Simulation summary

With r²SCAN, we obtain for the (001) face of InNb5Te3 in #8 (remark: on the second side of (001), next to Nb) a barrier to splitting gaseous CH4 in r2SCAN of 0.98 eV, a barrier to splitting adsorbed CH4 in r2SCAN of 1.10 eV and a transition-state energy for splitting CH4 in r2SCAN of 0.98 eV.

With r²SCAN+rVV10, we obtain for the (001) face of CrW2O9 in #2 (remark: the crystal distorts in a learned potential) a semilocal ionisation energy of 8.91 eV and a semilocal electron affinity of 6.54 eV.

Calculations on the (111) face of Ni6GaO8 in #225 (slab: large) with the study of adsorption in BEEF-vdW (on RPBE's structures) yield a spread of the adsorption energy of OH over BEEF-vdW's ensemble of 0.18 eV, a spread of the adsorption energy of OOH over BEEF-vdW's ensemble of 0.40 eV and a spread of the adsorption energy of OH less that of OOH over BEEF-vdW's ensemble of 0.23 eV.

Calculations on Zr2O3S in #4 with HSE yield a calculated band gap of 4.11 eV.

Calculations on Li2Mg30Zn8O39 in #65 with r²SCAN yield a bulk modulus of 161 GPa.

Calculations on Sr5(PO4)3Cl in P63/m with HSE yield a calculated band gap of 6.93 eV.

Calculations on the (0001) face of Ni15Zn12Al2As2 in #166 with RPBE (remark: on (0001), next to As and Ni) yield an energy of H2's fragments side by side in RPBE of 0.98 eV.

With HSE06+D3, we obtain for BaCuScTe2S in #63 a volume of 24.7 Å³ per atom.

Calculations on the (101) face of LiCu2PSe4 in #82 with r²SCAN+rVV10 (remark: may be polar) yield a surface energy of 0.58 J/m².

With r²SCAN, we obtain for Ni2Al4Se in #166 (remark: the magnetic order is undecided) a largest atomic moment of 0.15 μB, a magnetisation of 0.00 T, a size of the spin polarisation at Fermi level of 0.00 % and a lead of parallel spins over the best other order of -4 meV per magnetic atom.

With r²SCAN+rVV10, we obtain for GeSi15C16 in #25 a shear modulus of 200 GPa and a Young's modulus of 464 GPa.

Calculations on the (10-12) face of Hf10Ga7 in #162 with r²SCAN yield a surface energy of 1.88 J/m².

With r²SCAN, against HSE06's band edges, we obtain for the point defect P_S in K3Y3AgMg4GaSe3S9 in #1 a defect's donor level, below the conduction-band bottom of 2.61 eV, a defect's acceptor level, above the valence-band top of 0.83 eV and a defect's deepest level, from the nearer band edge of 0.83 eV.

With r²SCAN, we obtain for Y2GaSi in #11 a density of 5.02 g/cm³, an energy above competing phases of -16 meV/atom, a cohesive energy of 4.79 eV/atom and a states at Fermi level of 0.37 per eV per atom.

Calculations on CrRu11AlGe11 in P3 with r²SCAN (remark: the magnetic order is undecided) yield a magnetic moment of 0.12 μB per atom.

Calculations on MgHfS2 in P63/mmc with r²SCAN yield a formation energy of -1.53 eV per atom.

Calculations on the (001) face of Li2Pd4GeSi in #11 with r²SCAN yield an adsorption energy of whole CO2 in r2SCAN of -0.52 eV.

With r²SCAN+rVV10, we obtain for the (911) face of Pd8Au7In3 in #65 a surface energy of 1.47 J/m².

Calculations on the (108) face of Rh2Pd6ZnIn7 in #123 with r²SCAN+rVV10 yield a work function of 4.67 eV.

With HSE, we obtain for Mg3Be4CdH16 in #81 a calculated band gap with spin-orbit coupling of 5.03 eV.

Calculations on BeSiAs2 in #33 with DD-RSH-CAM with spin-orbit coupling yield a calculated excess of the least direct gap over the band gap by DD-RSH-CAM of 0.22 eV.

Calculations on LaIr2Ga3 in #191 with r²SCAN yield a volume of 18.1 Å³ per atom.

Calculations on Sr6Nb2O11 in P1 with HSE yield a calculated band gap of 5.07 eV.

With r²SCAN, we obtain for CdZr4N3 in #194 a density of 7.32 g/cm³, an energy above competing phases of 10 meV/atom, a cohesive energy of 6.28 eV/atom and a states at Fermi level of 0.44 per eV per atom.

With GGA-PBEsol, we obtain for a neutral Hf vacancy in Hf2Sb in P4/nmm (Hf-rich) a formation energy of 1.01 eV.

Calculations on Cs2RbPd3In5 in #187 with r²SCAN+rVV10 yield a mean surface energy of the equilibrium shape of 0.18 J/m², a share of the equilibrium shape on its main form of face of 71 %, a flatness of the equilibrium shape of 4.96, an elongation of the equilibrium shape of 1 and a formation energy of a 5 nm particle of -0.259 eV per atom.

With r²SCAN+D4, we obtain for GaGeH3CO3 in #2 a volume of 12.4 Å³ per atom.

Calculations on NaSrZnSiC6 in P-3m1 with r²SCAN yield a bulk modulus of 90 GPa.

With r²SCAN, we obtain for K2CdSiO4 in I-4 a magnetic moment of 0.00 μB per atom.

Calculations on Hf3TaNi4InSn3 in P-42m with HSE yield a calculated least direct gap of 0.54 eV and a calculated band gap with spin-orbit coupling of 0.49 eV.

With HSE, we obtain for B2SeS in R3m a calculated band gap of 2.79 eV.

Calculations on the (0001) surface of Ti4Fe3Co in R-3m with r²SCAN yield a work function of 3.91 eV.